First-principles data

Li$_2$InGaO$_4$ (C2/m, No. 12) by DFT (r2SCAN) -> ⟨d⟩ from the Li site to its 2 NNs 2.076 Å
In$_3$Li$_5$O$_4$ (C2/m, No. 12) by DFT (PBE) -> ⟨d⟩ from the Li site to its 2 NNs 1.857 Å
La3LiAu2O6 (C2/m) by DFT (PBEsol) -> ⟨d⟩ from the Li site to its 2 NNs 1.871 Å